Computed values

Compound  Symmetry  System  Method  Energy per atom referenced to the C2/m-ordered phase with 46% unlike pairs [meV atom⁻¹]
monoclinic ordered Sc<sub>0.75</sub>In<sub>0.25</sub>N  C2/c, No. 15  -  PBEsol  -8.419
monoclinic Hf<sub>4</sub>CN<sub>3</sub>  C2/m, No. 12  C2/m atomic arrangement with 38% mixed pairs  PET-OMAD-S (machine-learned potential)  4.935